Simulation summary

compound	symmetry	measured	method	result
CoTe2 (cobalt ditelluride)	C2/m, No. 12	CoTe2 (marcasite, Pnnm): density 8 g/cm³ (from X-ray cell), cohesive energy 3.1 eV per atom (atomization enthalpy at 298 K, emf cell)	r²SCAN+rVV10	theoretical density 8.03 g cm⁻³; decomposition energy ΔE_d (compound minus competing phases) 16 meV per atom; cohesive energy E_c 3.51 eV per atom; density of states at the Fermi energy 0.32 per eV per atom
As4InNaSi2	I-4, No. 82	-	r²SCAN+rVV10	theoretical density 4.23 g cm⁻³; decomposition energy ΔE_d (compound minus competing phases) 97 meV per atom; cohesive energy E_c 3.40 eV per atom
CsSbZn	P63/mmc, No. 194	-	r²SCAN+rVV10	theoretical density 4.97 g cm⁻³; decomposition energy ΔE_d (compound minus competing phases) -80 meV per atom; cohesive energy E_c 2.26 eV per atom
InO3Ta	R-3, No. 148	-	r2SCAN meta-GGA	theoretical density 6.48 g cm⁻³; cohesive energy E_c 6.20 eV per atom
HAsO2 (metaarsenous acid)	Pna21, No. 33	-	r²SCAN+D4	theoretical density 3.55 g cm⁻³; decomposition energy ΔE_d (compound minus competing phases) 15 meV per atom
Ca3Cu5Si5Y6	P-6m2, No. 187	-	DFT (PBEsol)	theoretical density 4.16 g cm⁻³; density of states at the Fermi energy 0.81 per eV per atom
HgLi2SiTe4	I-42m, No. 121	-	r2SCAN meta-GGA	theoretical density 5.11 g cm⁻³; decomposition energy ΔE_d (compound minus competing phases) 5 meV per atom; cohesive energy E_c 2.71 eV per atom
Hg4B4O8·H2O	C2, No. 5	-	r2SCAN meta-GGA	theoretical density 6.04 g cm⁻³; decomposition energy ΔE_d (compound minus competing phases) 42 meV per atom; cohesive energy E_c 4.57 eV per atom